Computed values

According to DFT-HSE06, the Vac_Hf–Ti_Hf complex in monoclinic hafnium oxide (in the lowest form on its migration path) (remark: a rival form or path lies close; not checked against measurements) has an algebraically smallest eigenvalue of P_ij, the elastic dipole tensor, in the -4 charge state with E_F at the valence-band edge (positive if the crystal expands) of -0.3 eV, a middle principal elastic dipole moment at charge -4, Fermi level at VBM (sign convention: positive expands the crystal) of 1.3 eV and a largest principal value of the elastic dipole tensor in charge state -4 with the Fermi level at the VBM (positive for lattice expansion) of 18.7 eV.